Simulation summary

HSE06 run on Nb on W's site beside F on S's site in free-standing monolayer 2H-WS2 (remark: such sites, shapes and spins missed their lab check) finished: Bader charge of the Nb atom (charge -1) = 1.75 e, distance from the F atom to its nearest neighbour, W (charge -1) = 2.11 Å, Bader charge of the F atom (charge -1) = -0.76 e
r2SCAN+rVV10 run on tellurantimony (antimony(III) telluride), Nb substituting for Sb finished: Bader charge of the Nb atom (defect charge +2) = 1.39 e, Bader charge of the Nb atom (defect charge +1) = 1.30 e, Bader charge of the Nb atom (defect charge 0) = 1.19 e